DFT results

r2SCAN predicts that Bi diffusion along the Σ5 (310)[001] symmetric tilt grain boundary in fcc Rh (remark: this method missed its lab check; may depend on the cell's width) has a Bi interstitial(cy) migration barrier along [001] of 1.28 eV and a Bi interstitial(cy) migration barrier along [1-30] of 1.31 eV.